Calculated properties

According to optB88-vdW//rev-vdW-DF2, surface fragment Al(Me-amd)(CH₃)₂ on the Al/Co-terminated (110) face of CoAl (Me-amd: N,N'-dimethylacetamidinate) (remark: the same calculation in rev-vdW-DF2 missed its lab check on binding energies; a bond is so stretched that an adsorbate may be little more than its pieces) has a harmonic free energy of adsorption at 10 Pa (200 °C) of -0.28 eV, a harmonic free energy of adsorption at 10 Pa (300 °C) of 0.05 eV and a harmonic free energy of adsorption at 10 Pa (400 °C) of 0.38 eV.

At the HSE06 level, interstitial N in beta-trisilicon tetranitride (charge 0, spin 1/2, about Cs symmetry, nucleus: Si with 4 N at 1.72 to 1.74 Å, 4.25 Å from the atom with the most spin, mean of 2 alike) (remark: the isotropic part lacks core polarization) shows a principal ²⁹Si hyperfine value (smallest in size) of -5.24 MHz, a principal ²⁹Si hyperfine value (middle in size) of -5.30 MHz and a principal ²⁹Si hyperfine value (largest in size) of -7.40 MHz.

At the PBEsol ΔSCF on HSE06 geometries level, an O atom (bonded to 3 Zr at 2.09 to 2.20 Å; 3.2 Å from the defect's centre; 2.5 Å into the amorphous ZrO2 from the interface) at an O vacancy (charge +2; 0.3 Å into the amorphous Al2O3 from the interface) in a stack of amorphous ZrO₂ film on amorphous Al₂O₃ (remark: atoms' shifts narrowly missed their lab check; one small model of the interface; includes a wider rearrangement of the stack; atoms move off their sites; the defect has rebonded away from its first site; not converged with the cell's size) shows a core-level O 1s binding-energy shift (relative to the same atom without the defect) of 0.81 eV and an initial-state part of the O 1s shift (relative to the same atom without the defect) of 0.85 eV.

At the HSE06 on r2SCAN geometries level, an O atom (bonded to 2 In and 2 Zn; 3.05 Å from the defect) at interstitial H (charge -1; as a hydroxyl; nearest metals Ga at 2.5 Å, In at 2.8 Å, Zn at 2.8 Å, Zn at 3.2 Å and Ga at 3.3 Å) in amorphous multicomponent oxide with In, Ga and Zn cations in a mole ratio of 3:1:2 (remark: such values missed their lab check; a learned potential made the glass; it may ionize in a larger cell; metals trap two of the electrons, and in HSE06 such forms are almost never as stable as charge +1) shows a quadrupole coupling C_Q of ¹⁷O of -2.27 MHz.